- ZrGeSi (F222, #22): PW91 near-Fermi-level density of states (DOS, window half-width ≈ 0.4 eV) 0.340 states/eV per atom
- Ni₆Cd₂HgPb₃ (P6̄m2, #187): r²SCAN near-Fermi-level density of states (DOS, window half-width ≈ 0.4 eV) 0.542 states/eV per atom
- Co₃Pt₂Ni₃ (Pmmm, #47), palladium on the nickel site (Pd_Ni) (site 2 of 3), Pd doping level: 8.33%: PBEsol near-Fermi-level density of states (DOS, window half-width ≈ 0.4 eV) 1.222 states/eV per atom, degree of spin polarisation around EF -59.89 %, net spin magnetic moment per cell 33.27 Bohr magnetons, highest spin magnetic moment among all atomic sites 1.856 Bohr magnetons
- In₄NPAs₂ (R3m, #160): PBEsol near-Fermi-level density of states (DOS, window half-width ≈ 0.4 eV) 0.090 states/eV per atom
- Au₂InSnSb₂ (R3m, #160), neutral gold-on-tin antisite (Au_Sn), calculated in a cell of 24 atoms: PBEsol near-Fermi-level density of states (DOS, window half-width ≈ 0.4 eV) 0.405 states/eV per atom
- ZnAl₂ (P3̄m1, #164), magnesium on the zinc site (Mg_Zn), -3% equibiaxial strain in (0001) ∥ cubic {111}, replacing 1 in every 9: PBE (remark: doubtful) near-Fermi-level density of states (DOS, window half-width ≈ 0.4 eV) 0.329 states/eV per atom
- VFeCoSi (F-43m): PBE near-Fermi-level density of states (DOS, window half-width ≈ 0.4 eV) 0.635 states/eV per atom, degree of spin polarisation around EF 68.01 %, highest spin magnetic moment among all atomic sites 1.064 Bohr magnetons
- AgCuAl₂ (P2/m, #10), biaxially strained by +2.4% in the ordered crystal's own (001) plane: r²SCAN near-Fermi-level density of states (DOS, window half-width ≈ 0.4 eV) 0.298 states/eV per atom
- WMoN₂ (Pmm2, #25), neutral hydrogen interstitial (Hᵢ), calculated in a cell of 32 atoms: PBEsol near-Fermi-level density of states (DOS, window half-width ≈ 0.4 eV) 0.486 states/eV per atom
- AgPtCu (P3m1, #156), gold on the platinum site (Au_Pt), Au doping level: 25%: PBE near-Fermi-level density of states (DOS, window half-width ≈ 0.4 eV) 0.420 states/eV per atom
- Ga₅AlN₅P (P3m1, #156), oxygen on the nitrogen site (O_N) (site 1 of 5), O doping level: 20%: PBE near-Fermi-level density of states (DOS, window half-width ≈ 0.4 eV) 0.137 states/eV per atom
- NbWS2Se2 (P-6m2), Sb substituting for S, 1 in 8: rev-vdW-DF2 near-Fermi-level density of states (DOS, window half-width ≈ 0.4 eV) 0.401 states/eV per atom
- Ba₂IrO₄ (I4/mmm, #139), neutral oxygen monovacancy (V_O) (next to 2 Ir), calculated in a cell of 35 atoms: LDA near-Fermi-level density of states (DOS, window half-width ≈ 0.4 eV) 0.494 states/eV per atom
- VPtS₄ (P3̄m1, #164), antimony on the platinum site (Sb_Pt), 1-in-4 replacement: LDA near-Fermi-level density of states (DOS, window half-width ≈ 0.4 eV) 0.598 states/eV per atom, degree of spin polarisation around EF 46.86 %, net spin magnetic moment per cell 4.79 Bohr magnetons, highest spin magnetic moment among all atomic sites 1.144 Bohr magnetons
- manganese telluride (MnTe) (P3̄m1, #164), neutral native tellurium interstitial (Teᵢ), calculated in a cell of 36 atoms: r²SCAN near-Fermi-level density of states (DOS, window half-width ≈ 0.4 eV) 0.238 states/eV per atom, degree of spin polarisation around EF 1.96 %, net spin magnetic moment per cell 0.936 Bohr magnetons, highest spin magnetic moment among all atomic sites 4.156 Bohr magnetons
- D023 zirconium trialuminide (I4/mmm, #139), yttrium on the zirconium site (Y_Zr), Y doping level: 12.5%: PBEsol near-Fermi-level density of states (DOS, window half-width ≈ 0.4 eV) 0.263 states/eV per atom